DFT results

At the scalar-relativistic r²SCAN level, an isolated pair of neutral Si and Zr atoms (lowest electronic state found, classical scattering by the repulsive part of the potential, Si striking Zr at rest, by laboratory energy) (remark: not checked against measurements) shows a nuclear stopping cross section (at 131 eV) of 182 eV Å², a nuclear stopping cross section (at 392 eV) of 320 eV Å², a nuclear stopping cross section (at 1308 eV) of 509 eV Å² and a nuclear stopping cross section (at 3924 eV) of 723 eV Å².